| compound | space group | case | functional | remark | substitutional energy [eV] |
|---|---|---|---|---|---|
| Al₆As₅Sb | #25 | zinc incorporated on the aluminum sublattice (Zn_Al) (site 1 of 4), 1 in 12 | PBEsol+D3(BJ) | doubtful: it includes the strain energy of another functional's geometry | 1.29 |
| orthorhombic Pt₃Si | - | arsenic incorporated on the silicon sublattice (As_Si), 1 in 8 | SevenNet-0 (machine-learned potential) | - | 1.46 |